DFT results

At the ωB97M-V//r2SCAN+rVV10 level, the reaction [C2H3O2]* + MoO2Cl2 → Cl* + [C2H3O2]MoO2Cl at a full inhibitor layer of acetic acid (bound by AcOH + OH* → C2H3O2* + H2O; 3.4 per nm²) on amorphous SiO2 with 4.1 OH/nm² (in-plane cell area 1.45 nm²) (remark: not checked against measurements; one patch of a glass that a learned potential made; the by-product is still bonded; the slab has a lower form) shows a reaction energy to the intermediate prior to byproduct loss, referenced to infinitely separated reactants of 0.20 eV.